Simulation summary

According to r2SCAN, Ge5SSe3Te (R3m) has an average electron effective mass of 0.25 m_e.